{"compound": "Ag at the Σ7(321)[-111] symmetric tilt GB in fcc Cu", "system": "substituting for Cu, 1.05 solute atoms per nm²", "method": "PBEsol + Landauer transport", "remark": "the same calculation in r2SCAN missed its lab check on pure metals' clean boundaries; may not be converged", "segregation-induced change in GB specific resistance [fΩ m²]": 0, "resistance–area product (RA) [fΩ m²]": 0.156, "mean electron reflection probability [%]": 15.1, "area-normalized Landauer conductance [×10¹⁵ S/m²]": 0.9722}